When an O atom (bonded to 1 In and 2 Ga; 3.44 Å from the defect) at an O vacancy (charge 0; the missing O was bonded to 2 Ga and 1 Zn; nearest metals Zn at 1.5 Å, Ga at 1.5 Å, Ga at 2.6 Å, In at 3.3 Å and In at 3.8 Å) in InGaZnO4 (amorphous, low density, 5.24 g/cm³) is calculated with r2SCAN meta-GGA (remark: such values missed their lab check; a learned potential made the glass; includes a lasting rearrangement of the glass), the ¹⁷O quadrupolar coupling constant C_Q is 3.10 MHz and the quadrupolar asymmetry parameter ηQ is 0.34.

We ran r2SCAN+rVV10 on the reaction OH* + HexSH → C6H13S* + H2O (HexSH = hexanethiol) on methylated amorphous SiO2 (a model of SiOCH), with 2.8 Si-CH3 and 1.4 OH per nm² (1.45 nm² cell) (remark: not checked against measurements; one patch of a glass that a learned potential made; the slab may have a lower form) and found that its energy change of reaction from isolated reactants to adsorbed products is -0.07 eV, its ΔE_rxn (separated reactants → separated products) is 0.29 eV and its energy of desorption of the volatile product is 0.37 eV.